one-shot HSE06 on r2SCAN+rVV10 orbitals and geometries run on slab model of the monoclinic HfO2 (-101) surface (P21/c, free-standing, 8 cation layers), bare slab subjected to a biaxial strain of -3% (remark: not checked against measurements; the k-mesh can miss a band edge) finished: bulk-referenced electron affinity (average of the two surfaces) = 1.94 eV
r2SCAN+rVV10 run on a free-standing (011) film of 8 cation layers cut from monoclinic (P21/c) ZrO2, with 1 × (3 O replaced by 2 N) on each face per 38 Å² cell (remark: not checked against measurements; the k-mesh can miss a band edge) finished: bulk-referenced electron affinity (average of the two surfaces) = 1.69 eV
HSE06 on r2SCAN+rVV10 geometries run on freestanding (100) film of orthorhombic TiO2 (brookite, space group Pbca) with a thickness of 6 cation layers, indexed with a = 9.2 Å, b = 5.4 Å, c = 5.1 Å, 1 × (O → NH) per 28 Å² on each surface (remark: not checked against measurements; sensitive to the arrangement of H; the k-mesh can miss a band edge) finished: bulk-referenced electron affinity (average of the two surfaces) = 3.84 eV
HSE06 on r2SCAN+rVV10 geometries run on (110) slab in vacuum with 6 cation layers cleaved from bulk rock-salt AlN (space group Fm-3m), clean surface (remark: not checked against measurements; the k-mesh can miss a band edge) finished: bulk-referenced electron affinity (average of the two surfaces) = -0.14 eV
one-shot HSE06 on r2SCAN+rVV10 orbitals and geometries run on isolated slab with 5 metal-atom layers built from bulk non-polar Pbcn Hf0.5Zr0.5O2 in the (011) orientation, indexed with a = 4.9 Å, b = 5.7 Å, c = 5.2 Å, alternating Hf/Zr layers, no adsorbates (remark: not checked against measurements; it may have no barrier to the lower form; only metastable; the k-mesh can miss a band edge) finished: electron affinity (EA) from the bulk conduction band minimum, higher-vacuum-level face = 1.29 eV, bulk-referenced electron affinity (lower-vacuum-level side) = 1.00 eV
one-shot HSE06 on r2SCAN+rVV10 orbitals and geometries run on free-standing wurtzite (P6_3mc) ZnO(10-10) slab with 6 cation layers, 2×1 cell, with 1 × (O replaced by 2 Cl) on each face per 34 Å² cell (remark: not checked against measurements; the k-mesh can miss a band edge) finished: bulk-referenced electron affinity (average of the two surfaces) = 5.62 eV
one-shot HSE06 on r2SCAN+rVV10 orbitals and geometries run on free-standing (01-11) film of 6 cation layers cut from hexagonal (P-3m1) La2O3, 2×1 slab supercell, top and bottom each binding 1 H2O per 55 Å² cell, (hkl) in the 3.9 × 3.9 × 6.1 Å setting (remark: not checked against measurements; sensitive to the arrangement of H; the k-mesh can miss a band edge) finished: bulk-referenced electron affinity (average of the two surfaces) = 0.56 eV
r2SCAN+rVV10 run on substrate-free (010) film of beta-Ga2O3 (C2/m) made up of 5 cationic layers, hkl relative to a 12.2 Å × 3.0 Å × 5.8 Å cell, unpassivated (remark: not checked against measurements; it may have no barrier to the lower form; only metastable; the k-mesh can miss a band edge) finished: electron affinity (EA) from the bulk conduction band minimum, higher-vacuum-level face = 5.52 eV, bulk-referenced electron affinity (lower-vacuum-level side) = 4.75 eV
r2SCAN+rVV10 run on free-standing α-Al2O3(01-12) slab (corundum, R-3c) with 8 cation layers, 1 adsorbed NH3 per face per 24 Å² surface unit cell, indices based on a 4.8 × 4.8 × 13.0 Å unit cell (remark: not checked against measurements; sensitive to the arrangement of H; the k-mesh can miss a band edge) finished: bulk-referenced electron affinity (average of the two surfaces) = -2.45 eV
one-shot HSE06 on r2SCAN+rVV10 orbitals and geometries run on substrate-free film of 4 cation layers cut parallel to (100) from crystalline GeO2 of the α-PbO2 structure type (Pbcn), hkl relative to a 4.3 Å × 5.3 Å × 4.8 Å cell, unpassivated (remark: not checked against measurements; the k-mesh can miss a band edge) finished: bulk-referenced electron affinity (average of the two surfaces) = 6.14 eV